Calculated properties

When ordered Sn<sub>0.5</sub>Si<sub>1.5</sub>GeC (Cm, #8) is calculated with DFT-PBE, the atomic volume is 16.9 A^3/atom.

When Ruddlesden-Popper Ba<sub>2</sub>ZrO<sub>4</sub> (I4/mmm, #139) is calculated with hybrid DFT (HSE06), the computed lowest direct bandgap is 4.770 eV.

As measured, Ca2Si (Pnma) has a band gap of 0.9 eV (298 K). When orthorhombic Ca<sub>2</sub>Si is calculated with PBE+D3(BJ), the computed band-gap energy is 0.20 eV.

When Ga<sub>3</sub>AlIn<sub>2</sub>N<sub>6</sub> (P31m, #157) is calculated with DFT (r2SCAN), the wavenumber of the lowest-lying optical phonon at the Brillouin zone centre (negative if imaginary) is 122.3 cm-1, the direction-averaged optical dielectric constant is 5.825 and the orientationally averaged refractive index in the long-wavelength limit is 2.413.